Calculated properties

3C-silicon carbide, point defect La$_\text{C}$, +3 charge state, La displaced from the lattice site on relaxation, without phonon–carrier scattering; PBEsol (partly with r2SCAN force constants) + T-matrix and Boltzmann transport (remark: the same calculation in r2SCAN missed its lab check on dopants that give free carriers; the defect's scattering is probably a little low; may not be converged in the phonon mesh; rough, as it's largely extrapolated to long waves; from a small supercell, whose images affect the defect strongly); lattice thermal conductivity at 300 K (1e21 defects/cm³): 35.4 W/(m K)